DFT results

1. an N dangling bond (backed by three Ga) with Se in place of the N near the interface of Al2O3 on GaN(0001), 1.2 Å into the GaN from interface 2, the N face, (000-1), of GaN against Al2O3: HSE06 (remark: one site in one model; shallow levels aren't counted) lowest-energy charge state over the entire GaN bandgap 0.00 e
2. Mg on Ga's site near the interface of Si3N4 on the polar faces of GaN, 5.9 Å into the GaN from interface 1, the Ga face, (0001), of GaN against Si3N4: TASK (remark: one site in one model; shallow levels aren't counted) lowest-energy charge state over the entire GaN bandgap -1 e
3. interstitial H near the interface of Al2SiO5 on GaN(0001), 2.5 Å into the amorphous Al2SiO5 from interface 1, the Ga face, (0001), of GaN against Al2SiO5, bonded to 1 O at charge +1, bonded to 1 Al + 1 Si at charge -1: r²SCAN (remark: one site in one model; shallow levels aren't counted) lowest-energy charge state over the entire GaN bandgap 1 e